Computed values

At the r²SCAN+rVV10 level, an isolated sheet of Sb2SeTe2 in Cm, #8 (1 layer) (remark: doubtful) shows an ionization potential of 5.3 eV.
According to r²SCAN, Ir2MgSi (110) in Fm-3m, #225 (4.2 Å film) has a surface energy of 1.6 J/m².